{"formula": "MnCo3Ni", "sg": "Cm", "xc": "GGA-PBEsol", "remark": "doubtful", "density of states within about 0.4 eV of the Fermi level [states/eV per atom]": 1.346, "spin polarisation near the Fermi level [%]": -33.95, "largest spin moment on one atom [μB]": 1.841, "energy of mixing from MnNi4 and MnCo4 in the I4/m structure [meV/atom]": 11.52, "Poisson's ratio (Hill average)": 0.277, "longitudinal speed of sound in a polycrystal [km/s]": 6.607}
{"formula": "cubic HLaO", "sg": "F4̄3m", "xc": "r2SCAN+D3(BJ)", "formation energy [eV per atom]": -2.43}
{"formula": "RbScGeCl6", "sg": "P312", "xc": "GGA-PBEsol", "bulk modulus [GPa]": 16}
{"formula": "orthorhombic HNaSe", "sg": "Amm2", "xc": "rev-vdW-DF2", "lowest optical phonon at the zone centre (negative if imaginary) [cm⁻¹]": 27.98}
{"formula": "tetragonal barium copper tin germanide (BaCuSnGe₂)", "sg": "I4mm", "xc": "MACE-MPA-0 (machine-learned potential)", "volume [Å³ per atom]": 24.0}
{"formula": "MgTi3N", "sg": "Pm-3m", "xc": "PBEsol+DMFT", "largest lasting moment of a d shell in the paramagnet [μB]": 0.150, "largest instantaneous moment of a d shell [μB]": 1.656, "mass enhancement of the quasiparticles": 1.267}
{"formula": "trigonal Lu₃S₂Te", "sg": "P3̄m1", "xc": "optB88-vdW", "density of states within about 0.2 eV of the Fermi level [states/eV per atom]": 0.492}
{"formula": "PbClI", "sg": "P3m1", "case": "on the lattice of CaClI", "xc": "r2SCAN+rVV10", "mean distance to the nearest neighbour [Å]": 2.985, "mean distance from the Pb site to its 6 nearest neighbours [Å]": 3.034}
{"formula": "tetragonal Fe-Ru-Al compound FeRu₃Al₄", "sg": "P4/mmm", "xc": "HSE", "bulk modulus [GPa]": 112}
{"formula": "TaVTi4Ga2", "sg": "I4/mmm", "case": "-2% biaxial strain in the (001) plane", "xc": "GGA-PBEsol", "remark": "without LO-TO splitting", "highest zone-center phonon frequency [cm⁻¹]": 283}
{"formula": "rhombohedral SSe₂Zr₃", "sg": "R32", "xc": "LDA", "formation energy [eV per atom]": -1.63}
{"formula": "Cu3Al5", "sg": "Amm2", "xc": "GGA-PBEsol", "theoretical band gap [eV]": 0.00}
{"formula": "Ag2In", "sg": "Cmcm", "xc": "r²SCAN", "longest distance from In to its first shell of neighbours [Å]": 3.109}
{"formula": "trigonal hafnium titanium carbide (HfTi₂C₃)", "sg": "P3̄m1", "case": "at 5 GPa", "xc": "r²SCAN", "volume [Å³ per atom]": 12.7}
{"formula": "Ti4Mo3Pt", "sg": "Pmmm", "xc": "HISS", "theoretical band gap [eV]": 0.00}
{"formula": "tetragonal indium gallium aluminum phosphide (InGa₂AlP₄)", "sg": "I4̄2m", "xc": "r²SCAN", "remark": "without LO-TO splitting", "highest zone-center phonon frequency [cm⁻¹]": 449}